Calculated properties

With GGA-PBEsol, we obtain for the band of the Zn-O stretch of O bonded to Hf and Zn (mixed with the bend of OH bonded to Hf and Si; the lower in wavenumber of 2 such; one mode per cell) at the reacting site after the step Hf-O-H* + ZnEt2 → Hf-O-ZnEt* + C2H6 (earlier: HfCl4 binds at O-H and loses Cl as HCl, then H2O replaces the grafted group's Cl with OH, releasing HCl (three times)) on α-cristobalite SiO2(101) with 4.9 single silanols per nm² (1.6 nm² cell) (remark: another conformer than in r2SCAN+rVV10; the product may have lower forms) an average length of the bonds undergoing the stretching vibration of 1.847 Å. With GGA-PBEsol, we obtain for the band of the O-H stretch of OH bonded to two Al (the lower in wavenumber of 2 such; one mode per cell) at the reacting site before the step O-H* + RuCp2 → O-Ru(C5H5)* + CpH on hydroxyl-terminated α-Al₂O₃(0001) (15.3 μ-OH/nm²) (1.4 nm² cell) an average length of the bonds undergoing the stretching vibration of 0.973 Å. With GGA-PBEsol, we obtain for the band of the C-H stretch of CH3 bonded to N (the higher in wavenumber of 2 such; one mode per cell) at the reacting site after the step SiMe3(NMe2) → SiMe3* + NMe2* on θ_O = 0.5 ML on Mo(110), threefold hollow sites, (2×1) (1.1 nm² cell) (remark: the product may have lower forms) an average length of the bonds undergoing the stretching vibration of 1.108 Å. With r2SCAN+rVV10, we obtain for the band of the antisymmetric N-H stretch of weakly hydrogen-bonded NH2 bonded to Si (one mode per cell) at the reacting site after the step N-H* + Hf(NEtMe)4 → N-Hf(NEtMe)3* + HNEtMe on β-Si3N4(0001) with 6.0 NH2 and 6.0 NH per nm² (1.5 nm² cell) (remark: the product may have lower forms) an average length of the bonds undergoing the stretching vibration of 1.011 Å, a k∥ (Cartesian, interatomic, along the bond) of 41.8 eV/Å² and a H···N hydrogen bond distance of 2.34 Å. With r2SCAN+rVV10, we obtain for the band of the Al-Cl stretch of Cl bonded to Al (one mode per cell) at the reacting site after the step AlCl3 → AlCl2* + Cl* on pristine Rh(111) slab (1.0 nm² cell) (remark: the product may have lower forms) an average length of the bonds undergoing the stretching vibration of 2.097 Å and a k∥ (Cartesian, interatomic, along the bond) of 14.3 eV/Å². Calculations on the band of the antisymmetric Si-Cl stretch of Cl bonded to Ru and Si (one mode per cell) at the reacting site after the step SiCl4 → SiCl3* + Cl* on pristine Ru(0001) slab (1.0 nm² cell) with rev-vdW-DF2 (remark: the product may have lower forms) yield an average length of the bonds undergoing the stretching vibration of 2.201 Å. With GGA-PBEsol, we obtain for the band of the antisymmetric Mo-F stretch of F bonded to Mo (the lower in wavenumber of 2 such; one mode per cell) at the reacting site after the step MoF6 → MoF5* + F* on pristine Ir(111) slab (1.0 nm² cell) (remark: the product may have lower forms) an average length of the bonds undergoing the stretching vibration of 1.836 Å. With r2SCAN+rVV10, we obtain for the band of the O-H stretch of weakly hydrogen-bonded OH bonded to Ga and In (one mode per cell) at the reacting site after the step O-H* + SiH3(NiPr2) → O-SiH3* + HNiPr2 on amorphous InGaZnO₄ with 6.9 OH/nm² (1.2 nm² cell) (remark: one small patch, and a learned potential made the glass; the product may have lower forms) an average length of the bonds undergoing the stretching vibration of 0.968 Å, a k∥ (Cartesian, interatomic, along the bond) of 46.3 eV/Å² and a hydrogen-bond length from H to H of 1.83 Å. With rev-vdW-DF2, we obtain for the band of the antisymmetric N-H stretch of NH2 bonded to Hf (2 modes per cell) at the reacting site after the step N-H* + N-Hf(NH2)3* → (N)2Hf(NH2)2* + NH3 (earlier: HfCl4 binds at N-H and loses Cl as HCl, then NH3 replaces the grafted group's Cl with NH2, releasing HCl (three times)) on AlN(101̄0) passivated with one NH₂ group on every outermost Al and one H atom on every outermost N (0.9 nm² cell) (remark: the product may have lower forms) an average length of the bonds undergoing the stretching vibration of 1.023 Å. With GGA-PBEsol, we obtain for the band of the antisymmetric Si-H stretch of SiH3 bonded to Si (one mode per cell) at the reacting site after the step Si2H6(g) → Si2H5* + H* (at two neighbouring top atoms (bare Si and bare Si)) on H/Si(111) (H-capped everywhere but the reacting site) (1.2 nm² cell) (remark: the product may have lower forms) an average length of the bonds undergoing the stretching vibration of 1.498 Å. Calculations on the band of the antisymmetric Hf-O stretch of O bonded to three Hf and Mo (mixed with the antisymmetric Mo-F stretch of F bonded to Hf and Mo; the lower in wavenumber of 2 such; one mode per cell) at the reacting site after the step O-H* + MoF6 → O-MoF5* + HF on hydroxylated monoclinic HfO2(-111), with 2.3 terminal OH and 2.3 bridging OH per nm² (1.3 nm² cell) with r2SCAN+rVV10 (remark: other bonds also changed, which the equation doesn't show; the product may have lower forms) yield an average length of the bonds undergoing the stretching vibration of 2.487 Å and a k∥ (Cartesian, interatomic, along the bond) of 0.1 eV/Å². With r2SCAN+rVV10, we obtain for the band of the Zr-F stretch of F bonded to two Zr (mixed with the antisymmetric Zr-F stretch of F bonded to three Zr; the higher in wavenumber of 2 such; 8 modes per cell) on fluorinated monoclinic ZrO2(-111), with 18.0 F per nm² (1.3 nm² cell) an average length of the bonds undergoing the stretching vibration of 2.029 Å and a k∥ (Cartesian, interatomic, along the bond) of 11.1 eV/Å².